crystal, symmetry, case, functional, result
B2NP, R3m, "+3% biaxial strain in the (0001) plane, other dimensions held", GFN1-xTB (tight binding), energy relative to the unstrained structure 24.51 meV atom⁻¹; mean in-plane stress σ∥ (positive = tensile) 14.21 GPa
Cs2CdSe2O6, R-3m, -1.5% biaxial strain in the (10-10) plane, DFT (LDA), electron band mass 0.62 mₑ
Mg4S3Te, "P3m1, trigonal", -, DFT-r2SCAN, average volume per atom 25.1 Å3/atom
Al2PAs, "R3m, rhombohedral", +0.5% uniaxial strain along [0001], DFT-PBEsol, cell parameter a 3.936 Å; lattice parameter c 19.39 Å; density ρ 3.061 g cm⁻³; avg. NN distance rNN 2.395 Å; minimum first-shell coordination distance d_min of Al 2.375 Å; maximum first-shell Al–neighbour separation r_max 2.461 Å